Simulation summary

Q: What does r²SCAN+D3(BJ) give for C$_{2}$H$_{6}$Cl$_{2}$SO (space group P2$_{1}$, no. 4) (6 GPa)?
A: The maximum first-shell H–neighbour separation r$_{max}$ is 1.087 Å and the relative volume change is -22.61 %.

Task: estimate the r²SCAN result for PtNi2Ga (space group I-4m2) (at 10 GPa).
Answer: length of lattice vector a 3.700 Å, c 6.992 Å, density ρ 13.26 g/cm³, mean nearest-neighbour (NN) spacing 2.545 Å, shortest Ga–neighbor distance in the first coordination shell 2.545 Å and maximum first-shell Ga–neighbour separation r$_{max}$ 2.616 Å

Task: estimate the rev-vdW-DF2 result for AgReO$_{4}$ (silver(I) perrhenate) (space group I4$_{1}$cd, no. 110).
Answer: average electron effective mass 3.54 m₀

Task: estimate the HSE06+D3(BJ) result for ZrSe$_{2}$ (zirconium(IV) selenide) (space group P6$_{3}$mc, no. 186).
Answer: bulk modulus B 43 GPa

Task: estimate the LDA result for ZrAgSi2 (space group P4/nmm).
Answer: calculated VBM–CBM gap 0.0 eV

Task: estimate the N12 result for Na$_{2}$O (sodium monoxide) (space group I4$_{1}$/amd, no. 141) (remark: doubtful: it includes the strain energy of another functional's geometry).
Answer: heat of formation -0.9 eV per atom
Experiment gives Na2O (Fm-3m) a formation enthalpy of -99 kcal/mol (298 K).

Q: What does r²SCAN give for In$_{5}$N$_{2}$Sb$_{3}$ (space group Imm2, no. 44) (3 GPa)?
A: The volume per atom is 23 A^3/atom.

Task: estimate the PBEsol+DMFT result for the Cr-Pd-Sn compound CrPd$_{12}$Sn$_{3}$ (space group P4/mmm, no. 123).
Answer: largest paramagnetic-state d-shell local moment at long times 4.065 μB and maximum short-time (τ = 0) d-shell moment 4.202 μB